First-principles data

We ran HSE06 on B replacing Te in rhombohedral germanium telluride (with the pure elements as reservoirs) (remark: not checked against measurements) and found that its formation energy (E_F = E_g/2) is 2.33 eV, its lowest-formation-energy charge state at midgap is -3 e and its formation energy at the VBM for charge state -3 is 3.41 eV. We ran r²SCAN+rVV10 with HSE06 band edges on P replacing Se in 2H-tungsten diselenide (with the pure elements as reservoirs) (remark: not checked against measurements) and found that its formation energy (E_F = E_g/2) is 0.85 eV and its lowest-formation-energy charge state at midgap is -1 e. We ran HSE06 on N at an interstitial site in zinc-blende GeSi (space group F4̄3m, cubic) (with the pure elements as reservoirs) (remark: a lower state may be missing; not checked against measurements) and found that its formation energy (E_F = E_g/2) is 2.00 eV, its lowest-formation-energy charge state at midgap is 0.00 e, its formation energy at the VBM for charge state +1 is 1.64 eV, its formation energy at the VBM for charge state 0 is 2.00 eV and its formation energy at the VBM for charge state -1 is 2.62 eV. We ran rev-vdW-DF2 with HSE06 band edges on Zn at an interstitial site in low quartz (silica) (with the pure elements as reservoirs) (remark: a lower state may be missing; an unsure finite-size correction; not checked against measurements) and found that its formation energy (E_F = E_g/2) is 2.60 eV and its lowest-formation-energy charge state at midgap is 2 e. When In replacing Ge in GeSi₃ (space group P4̄m2, tetragonal) (an ordered alloy, with the pure elements as reservoirs) is calculated with r²SCAN with HSE06 band edges (remark: not checked against measurements), the formation energy (E_F = E_g/2) is 1.27 eV and the lowest-formation-energy charge state at midgap is -1 e. When Cd replacing Pb in orthorhombic perovskite lead zirconate (space group Pbam, orthorhombic) (on the 4h site with 8 O neighbours at a mean 2.73 Å, with the pure elements as reservoirs) is calculated with HSE06 (remark: not checked against measurements), the formation energy (E_F = E_g/2) is 0.56 eV, the lowest-formation-energy charge state at midgap is 0.00 e, the formation energy at the VBM for charge state +2 is -0.38 eV, the formation energy at the VBM for charge state 0 is 0.56 eV and the formation energy at the VBM for charge state -2 is 6.79 eV. When Nb on Sn's site in α-SnO (space group P4/nmm) (with the pure elements as reservoirs) is calculated with r²SCAN+rVV10 with HSE06 band edges (remark: an unsure finite-size correction; not checked against measurements), the formation energy (E_F = E_g/2) is -0.08 eV and the lowest-formation-energy charge state at midgap is 2 e. When Zr replacing Al in cubic aluminum antimonide (with the pure elements as reservoirs) is calculated with r²SCAN+rVV10 with HSE06 band edges (remark: not checked against measurements), the formation energy (E_F = E_g/2) is 1.22 eV and the lowest-formation-energy charge state at midgap is 1 e. We ran rev-vdW-DF2 with HSE06 band edges on Rh replacing Ti in anatase titanium dioxide (space group I4₁/amd, tetragonal) (with the pure elements as reservoirs) (remark: not checked against measurements) and found that its formation energy (E_F = E_g/2) is 8.35 eV and its lowest-formation-energy charge state at midgap is 0.00 e. We ran HSE06 on Mn replacing Al in wurtzite aluminum nitride (with the pure elements as reservoirs) (remark: a hybrid suits this metal reservoir poorly; not checked against measurements) and found that its formation energy (E_F = E_g/2) is 2.48 eV, its lowest-formation-energy charge state at midgap is -1 e, its formation energy at the VBM for charge state +2 is 0.96 eV, its formation energy at the VBM for charge state +1 is 1.68 eV, its formation energy at the VBM for charge state 0 is 2.98 eV and its formation energy at the VBM for charge state -1 is 5.28 eV. When Ru at an interstitial site in yttrium aluminum garnet (YAG) (with the pure elements as reservoirs) is calculated with r²SCAN with HSE06 band edges (remark: a lower state may be missing; not checked against measurements), the formation energy (E_F = E_g/2) is 6.52 eV and the lowest-formation-energy charge state at midgap is 2 e. We ran HSE06 on Sn replacing Ge in cristobalite-like germanium diselenide (space group I4̄2d, tetragonal) (with the pure elements as reservoirs) (remark: not checked against measurements) and found that its formation energy (E_F = E_g/2) is -0.04 eV, its lowest-formation-energy charge state at midgap is 0.00 e, its formation energy at the VBM for charge state 0 is -0.04 eV and its formation energy at the VBM for charge state -2 is 4.39 eV. We ran r²SCAN+rVV10 with HSE06 band edges on Cr replacing Ga in zinc-blende gallium antimonide (space group F4̄3m, cubic) (with the pure elements as reservoirs) (remark: an unsure finite-size correction; not checked against measurements) and found that its formation energy (E_F = E_g/2) is 1.55 eV and its lowest-formation-energy charge state at midgap is 0.00 e. We ran HSE06 on Hf replacing Si in 3C-silicon carbide (space group F4̄3m, cubic) (with the pure elements as reservoirs) (remark: a hybrid suits this metal reservoir poorly; not checked against measurements) and found that its formation energy (E_F = E_g/2) is 1.95 eV, its lowest-formation-energy charge state at midgap is 0.00 e and its formation energy at the VBM for charge state 0 is 1.95 eV. We ran rev-vdW-DF2 with HSE06 band edges on interstitial B in zinc-blende InP (space group F-43m) (with the pure elements as reservoirs) (remark: a lower state may be missing; not checked against measurements) and found that its formation energy (E_F = E_g/2) is 3.26 eV and its lowest-formation-energy charge state at midgap is 1 e. When Ta replacing Sb in rhombohedral antimony telluride (space group R3̄m, rhombohedral) (with the pure elements as reservoirs) is calculated with r²SCAN+rVV10 with HSE06 band edges (remark: an unsure finite-size correction; not checked against measurements), the formation energy (E_F = E_g/2) is 0.15 eV and the lowest-formation-energy charge state at midgap is 2 e. When P replacing In in w-indium nitride (with the pure elements as reservoirs) is calculated with rev-vdW-DF2 with HSE06 band edges (remark: an unsure finite-size correction; not checked against measurements), the formation energy (E_F = E_g/2) is -2.90 eV and the lowest-formation-energy charge state at midgap is 2 e. When Pd replacing Zr in monoclinic zirconia (space group P2₁/c, monoclinic) (with the pure elements as reservoirs) is calculated with r²SCAN with HSE06 band edges (remark: not checked against measurements), the formation energy (E_F = E_g/2) is 10.73 eV and the lowest-formation-energy charge state at midgap is -2 e. We ran HSE06 on Al replacing Zr in HZO (space group P1̄, triclinic) (an ordered alloy, with the pure elements as reservoirs) (remark: a hybrid suits this metal reservoir poorly; not checked against measurements) and found that its formation energy (E_F = E_g/2) is 3.70 eV, its lowest-formation-energy charge state at midgap is -1 e, its formation energy at the VBM for charge state +1 is 3.92 eV and its formation energy at the VBM for charge state -1 is 6.43 eV. When O on P's site in zinc-blende BP (space group F-43m) (with the pure elements as reservoirs) is calculated with rev-vdW-DF2 with HSE06 band edges (remark: not checked against measurements), the formation energy (E_F = E_g/2) is 0.96 eV and the lowest-formation-energy charge state at midgap is 0.00 e. When Y on Ti's site in tetragonal PbTiO3 (space group P4mm) (with the pure elements as reservoirs) is calculated with rev-vdW-DF2 with HSE06 band edges (remark: not checked against measurements), the formation energy (E_F = E_g/2) is 0.24 eV and the lowest-formation-energy charge state at midgap is -1 e. We ran HSE06 on P on As's site in cubic BAs (space group F-43m) (with the pure elements as reservoirs) (remark: not checked against measurements) and found that its formation energy (E_F = E_g/2) is -0.63 eV, its lowest-formation-energy charge state at midgap is 0.00 e and its formation energy at the VBM for charge state 0 is -0.63 eV. When As replacing B in Al₇BN₈ (space group Cm, monoclinic) (an ordered alloy, with the pure elements as reservoirs) is calculated with r²SCAN with HSE06 band edges (remark: not checked against measurements), the formation energy (E_F = E_g/2) is 2.93 eV and the lowest-formation-energy charge state at midgap is 2 e. When P on Cd's site in wurtzite CdS (space group P63mc) (with the pure elements as reservoirs) is calculated with r²SCAN+rVV10 with HSE06 band edges (remark: not checked against measurements), the formation energy (E_F = E_g/2) is 2.93 eV and the lowest-formation-energy charge state at midgap is 1 e.